First-principles data

crystal & symmetry & functional & remark & volume [Å³/atom] \\
\hline
Na2SiN2 & C2/m & DFT-PBEsol & - & 15.4 \\
LaNiCu2 & P-1 & MACE-MPA-0 (machine-learned potential) & doubtful: it relaxed to a cell whose proportions differ from the given one's by over 8% & 17.6 \\